crystal  symmetry  case  method  remark  result
ScCo2Cd  C2/m, monoclinic  -  r2SCAN+rVV10  -  net magnetic moment μ 0.42 μB per atom
BeZnCdS2Se  P2_1, monoclinic  -  HSE06  -  formation energy -0.92 eV/atom
Cu2HgGeSe2Te2  Fmm2  -0.8% biaxial strain in the (010) plane  PBEsol  without LO-TO splitting  highest phonon wavenumber at q = 0 (without LO–TO splitting) 243 cm⁻¹
ReNCl4  I4, tetragonal  P = 4 GPa  r2SCAN+rVV10  -  lowest zone-center optical phonon frequency (negative if imaginary) 139.9 cm⁻¹